crystal  case  functional  remark  result
N_O in amorphous In-Ga-Zn-O (In:Ga:Zn = 10:1:1)  at an O site originally bonded to Ga at 1.84 Å, In at 2.04 Å, In at 2.14 Å  r²SCAN  a learned potential made the glass; not checked against measurements, and a related check on crystals missed; one site in one model  reaction energy of filling the O vacancy (negative if favourable) (from ½N2, charge 0 when empty and -1 when filled, Fermi level at the conduction band minimum) 1.02 eV; reaction energy of filling the O vacancy (negative if favourable) (from ½N2, charge +2 when empty and -1 when filled, Fermi level at the conduction band minimum) 1.42 eV
Hf0.5Zr0.5O2 (polar orthorhombic Pca2₁) doped with La on 6.25% of the cation sublattice and charge-balanced by vacancies on 1.56% of O sites  clamped to the polar phase's (111) plane at -2% biaxial strain, in its own lowest orientation, one quasi-random Hf15Zr15La2O63 cell  GGA-PBEsol  not checked against measurements  shortest edge of the pseudocubic cell 5.038 Å; middle edge of the pseudocubic cell 5.091 Å; longest edge of the pseudocubic cell 5.225 Å
the gas-phase reaction MgCl(OSiMe3) → MgCl + OSiMe3  -  a collision-limit estimate on PBE0-D3(BJ)  not checked against measurements  log10 of an upper bound on the high-pressure rate constant in s⁻¹ (200 °C) -31.2; log10 of an upper bound on the high-pressure rate constant in s⁻¹ (300 °C) -22.5; log10 of an upper bound on the high-pressure rate constant in s⁻¹ (400 °C) -16.4
fluorinated α-Al2O3(0001), θ(F) = 10.2 nm⁻²  ligand transfer F* + SiCl2(CH3)2 → Cl* + SiFCl(CH3)2, which hands Cl to a top Al atom (originally bonded to 2 O and 2 F), 1.37 nm² cell  transition-state theory on r2SCAN+rVV10  this method missed its lab check on barriers; the starting site has a lower form  log10 of the rate of crossing the barrier in s⁻¹ (from the gas at 1 Torr, per free site, 150 °C) 1.4; log10 of the rate of crossing the barrier in s⁻¹ (from the gas at 1 Torr, per free site, 250 °C) 1.2; log10 of the rate of crossing the barrier in s⁻¹ (from the gas at 1 Torr, per free site, 350 °C) 1.1; log10 of the rate constant of crossing the barrier in s⁻¹ (from the adsorbed state, 150 °C) 6.1; log10 of the rate constant of crossing the barrier in s⁻¹ (from the adsorbed state, 250 °C) 7.3; log10 of the rate constant of crossing the barrier in s⁻¹ (from the adsorbed state, 350 °C) 8.1
antipolar orthorhombic (Pbca) HfO2 with Mg on 3.12% of the cation sites and compensating vacancies on 1.56% of the O sites  clamped to the polar phase's (111) plane at +2% biaxial strain, in its own lowest orientation, one quasi-random Hf31MgO63 cell  r²SCAN  not checked against measurements  shortest edge of the pseudocubic cell 5.062 Å; middle edge of the pseudocubic cell 5.105 Å; longest edge of the pseudocubic cell 5.281 Å
gas-phase dissociation Ru(CO)2(CNMe) → Ru(CO)(CNMe) + CO  CNMe: methyl isocyanide  PBE0-D3(BJ)//ωB97X-D3(BJ)  not checked against measurements; a ground state's spin is unsure  bond dissociation energy at 0 K 1.97 eV
amorphous 4:2:3 indium-gallium-zinc oxide  O atom (bonded to 1 In and 2 Ga; 3.01 Å from the defect) at an O vacancy holding one H (charge -1; as H on metal; the missing O was bonded to 3 In; nearest metals In at 1.4 Å, In at 2.1 Å, In at 2.3 Å, Zn at 2.9 Å and Zn at 3.3 Å)  r²SCAN  such values missed their lab check; a learned potential made the glass; it may ionize in a larger cell; metals trap two of the electrons, and in HSE06 such forms are almost never as stable as charge +1  quadrupole coupling C_Q of ¹⁷O 5.45 MHz; field-gradient asymmetry η 0.39
amorphous InGaZnO4 cooled from the melt at 3 K/ps  O atom (bonded to 1 Ga and 2 Zn; 3.35 Å from the defect) at interstitial H (charge -1; as a hydroxyl; nearest metals Ga at 2.5 Å, Zn at 2.5 Å, In at 2.6 Å, In at 2.6 Å and Zn at 3.3 Å)  HSE06 on r2SCAN geometries  such values missed their lab check; a learned potential made the glass; it may ionize in a larger cell; metals trap two of the electrons, and in HSE06 such forms are almost never as stable as charge +1  quadrupole coupling C_Q of ¹⁷O 3.31 MHz
SiH2(ads) → SiH(ads) + H(ads) on Si-terminated tetragonal WSi2(112)  -  r2SCAN+rVV10//rev-vdW-DF2  the same calculation in rev-vdW-DF2 missed its lab check; the barrier may be too low, as DFT didn't follow the whole path  activation barrier from the adsorbed reactant 0.63 eV
hydrogen-occupied oxygen vacancy (one H) in a-In-Ga-Zn-O, metal atomic ratio In:Ga:Zn = 2:1:2  mean over sites  DD-PBE0 + transition-state theory with r2SCAN prefactors  a learned potential made the glass; not checked against measurements  log10 of the lowest-barrier hop's rate per second (charge +1, H moves among the metals, at 100 °C) -10.4; log10 of the lowest-barrier hop's rate per second (charge +1, H moves among the metals, at 250 °C) -3.6; log10 of the lowest-barrier hop's rate per second (charge +1, H moves among the metals, at 400 °C) 0.1
clean (111)-oriented platinum surface  one impact of a neutral 4 eV Xe atom, incident at 45° from the normal, on a line that passes 1.69 Å from Pt at the top and 0.41 Å from Pt at the top, slab at 0 K, depths below the host's highest atom, negative above it  r2SCAN molecular dynamics  one trajectory, not a mean  kinetic energy of the projectile (at 143 fs) 2.21 eV; kinetic energy of the projectile (at 179 fs) 2.50 eV; kinetic energy of the projectile (at 245 fs) 2.88 eV; kinetic energy of the projectile (at 305 fs) 2.86 eV; kinetic energy of the projectile (at 365 fs) 2.82 eV; kinetic energy of the projectile (at 425 fs) 2.78 eV
freestanding (010)-oriented monoclinic ZrO2 (P21/c) thin film with a thickness of 6 cation layers  with 1 × (O replaced by NH) on each face per 27 Å² cell  LDA on r2SCAN+rVV10 geometries  not checked against measurements  surface energy (mean of both faces, relative to the crystal and free NH3 and H2O at 0 K) 2.2 J/m²; energy relative to the bulk monoclinic (P21/c) phase and free NH3 and H2O at 0 K 623.9 meV per cation; energy change from the bare film (per O replaced by NH, taking up NH3 and giving off H2O, negative if favorable) 1.100 eV
the gas-phase reaction Sn(OEt)4 → SnH(OEt)3 + MeCHO  -  transition-state theory on CCSD(T)//PBE0-D3(BJ)  not checked against measurements  log10 of the high-pressure rate constant in s⁻¹ (200 °C) -8.9; log10 of the high-pressure rate constant in s⁻¹ (300 °C) -4.9; log10 of the high-pressure rate constant in s⁻¹ (400 °C) -2.1
amorphous TiO2 with 4.1 OH per nm²  reaction Ru(tmm)(CO)3 → Ru(tmm)(CO)2* + CO (Ru(tmm)(CO)3 = tricarbonyl(trimethylenemethane)ruthenium) at a full inhibitor layer of butylphosphonic acid (bound by BuPO3H2 + OH* → PC4H10O3* + H2O; 3.4 per nm²), 1.46 nm² cell, gas at 10 Pa  transition-state theory on r2SCAN+rVV10  not checked against measurements; one patch of a glass that a learned potential made; with estimated vibrations  log10 of the net rate per site in s⁻¹, ignoring competing reactions (150 °C) -22.8; log10 of the net rate per site in s⁻¹, ignoring competing reactions (250 °C) -18.6; log10 of the net rate per site in s⁻¹, ignoring competing reactions (350 °C) -15.8
second transition state in the aqueous cleavage of the Si-N bond of SiH(NH2)2-NHSiH3 (a cluster model of hydrogen-rich nitride or polysilazane) by HF  3 further explicit waters, etchant at 1 mol/L, associative path; at this point: H transfer  ωB97M-V/SMD//B3LYP-D4  -  Si-N Wiberg bond order (bond to the leaving group) 0.81; intrinsic atomic orbital charge on the central Si 1.57 e; intrinsic atomic orbital charge on the leaving N -1.18 e
formation of CH3* and CN* from CH3NC* on the Mo/N-terminated (001) facet of β-phase Mo2N  -  r2SCAN+rVV10//rev-vdW-DF2  not checked against measurements  reaction energy (each species adsorbed separately) -0.41 eV